Simulation summary

Within PBEsol (partly with r²SCAN force constants) + T-matrix and Boltzmann transport, Sn replacing In in indium(III) nitride (charge state +1, free-carrier scattering neglected, defect concentration 1 × 10²⁰ cm⁻³, T = 300 K, RTA) (remark: the same calculation in r2SCAN missed its lab check on dopants that give free carriers; the defect's scattering is probably a little low; the host's gap nearly or wholly closes in this functional) is found to have a phonon frequency at 50% cumulative lattice thermal conductivity of 2.2 THz and a phonon mean free path at 50% cumulative thermal conductivity of 220 nm.
Within PBEsol (partly with r²SCAN force constants) + T-matrix and Boltzmann transport, Sb replacing Ga in gallium(III) arsenide (net charge +1, 1 unpaired e⁻, 1E20 defects/cc, temperature 300 K, relaxation-time approx., free-carrier scattering omitted) (remark: the same calculation in r2SCAN missed its lab check on dopants that give free carriers; the defect's scattering is probably a little low; leaves out scattering by the defect's spin or reorientation; from a small supercell, whose images affect the defect strongly) is found to have a phonon frequency at 50% cumulative lattice thermal conductivity of 1.8 THz and a phonon mean free path at 50% cumulative thermal conductivity of 90 nm.
In on B's site in BN [F-43m] (neutral, 1e20 defects/cm³, 300 K, relaxation-time approximation) was studied in PBEsol (partly with r²SCAN force constants) + T-matrix and Boltzmann transport (remark: the same calculation in r2SCAN missed its lab check; from a small supercell, whose images affect the defect strongly), where its phonon frequency at 50% cumulative lattice thermal conductivity equals 12 THz and its phonon mean free path at 50% cumulative thermal conductivity equals 85 nm.
Within PBEsol (partly with r²SCAN force constants) + T-matrix and Boltzmann transport, Ru replacing In in indium(III) phosphide (charge state +1, free-carrier scattering neglected, defect concentration 1 × 10²⁰ cm⁻³, T = 300 K, RTA) (remark: the same calculation in r2SCAN missed its lab check on dopants that give free carriers; the defect's scattering is probably a little low; from a small supercell, whose images affect the defect strongly) is found to have a phonon frequency at 50% cumulative lattice thermal conductivity of 1.2 THz and a phonon mean free path at 50% cumulative thermal conductivity of 570 nm.
An interstitial F atom in zinc(II) oxide (charge state -1, free-carrier scattering neglected, defect concentration 1 × 10²⁰ cm⁻³, T = 300 K, RTA) was studied in PBEsol (partly with r²SCAN force constants) + T-matrix and Boltzmann transport (remark: the same calculation in r2SCAN missed its lab check on dopants that give free carriers; the defect's scattering is probably a little low), where its phonon frequency at 50% cumulative lattice thermal conductivity equals 1.9 THz and its phonon mean free path at 50% cumulative thermal conductivity equals 130 nm.
Within r²SCAN + T-matrix and Boltzmann transport, substitutional Se in silicon (net charge +1, 1 unpaired e⁻, 1E20 defects/cc, temperature 300 K, relaxation-time approx., free-carrier scattering omitted) (remark: this method missed its lab check on dopants that give free carriers; leaves out scattering by the defect's spin or reorientation) is found to have a phonon frequency at 50% cumulative lattice thermal conductivity of 1.5 THz and a phonon mean free path at 50% cumulative thermal conductivity of 1600 nm.
Within r²SCAN + T-matrix and Boltzmann transport, O replacing C in zinc-blende silicon carbide (net charge +1, 1 unpaired e⁻, 1E20 defects/cc, temperature 300 K, relaxation-time approx., free-carrier scattering omitted) (remark: this method missed its lab check on dopants that give free carriers; the defect's scattering is probably a little low; leaves out scattering by the defect's spin or reorientation) is found to have a phonon frequency at 50% cumulative lattice thermal conductivity of 3.8 THz and a phonon mean free path at 50% cumulative thermal conductivity of 280 nm.
Within HSE06 (partly with r²SCAN force constants) + Boltzmann transport (3- and 4-phonon and isotope scattering), magnesia (at 300 K within the relaxation time approximation) is found to have a phonon frequency at 10% cumulative lattice thermal conductivity of 1.3 THz, a phonon frequency at 50% cumulative lattice thermal conductivity of 6.4 THz and a phonon frequency at 90% cumulative lattice thermal conductivity of 12 THz.